Computed values

| compound | space group | case | measured | theory | result |
|---|---|---|---|---|---|
| 2H-WSSe | P63mc | sheet, 4 layers | - | PET-OMat-S+D3(BJ) (machine-learned potential) | cleaving energy 0.59 J m⁻² |
| In2O3 | Pbcn | (100) surface, 16.0 Å film | In2O3 (Ia-3): ionisation energy = 8.15 eV | HSE06@PBE | ionisation energy 6.94 eV |
| orthorhombic tridymite (SiO2) | #20 | (1 1 0) surface plane, 13.2 Å thick layer | bulk SiO2 (amorphous): band gap = 8.9 eV (approximate) | DFT (LDA) | theoretical energy band gap 1.59 eV |
| CO2 | - | (0001) film, ~8 Å thick, outermost O replaced by Se | - | DFT-PBEsol | ionisation energy 5.04 eV |
| W2MoGeSi5 | #8 | - | - | MACE-MPA-0 (machine-learned potential) | VRH shear modulus G 182.3 GPa; aggregate Young's modulus Y (VRH) 445.8 GPa |
| ReRu3 | P63/mmc | neutral Re vacancy, 24-atom cell, Re-rich | - | DFT-PBEsol | E_form 3.80 eV |
| α-quartz GeO2 (0001) | #152 | 7.5 Å thick layer | - | DFT (LDA) | E_vac − E_CBM 5.67 eV |
| Cs4ZnCl6 | Im-3m | Br substituting for Cl, 1 in 18 | - | DFT-PBEsol | ΔE_sub 0.26 eV |